{"compound": "clean AlN(10-10) surface", "system": "ordered monolayer of the carboxylic acid C3H6O2 (R-COOH → RCOO* + H*, R = ethyl, H* on a surface anion), 1-molecule cell, 3.24 molecules/nm²", "method": "r²SCAN+rVV10 on rev-vdW-DF2 geometries", "remark": "not checked against measurements", "reaction energy per molecule relative to the uncoated surface and gas-phase molecules (negative = favorable) [eV]": -4.94}
{"compound": "tetragonal MoB", "method": "RPBE", "remark": "not checked against measurements", "ρλ along the a axis at constant λ [×10⁻¹⁶ Ω m²]": 9.37, "ρ₀λ product along c (constant mean free path approximation) [×10⁻¹⁶ Ω m²]": 14.0, "ρλ averaged over directions at constant λ [×10⁻¹⁶ Ω m²]": 10.5}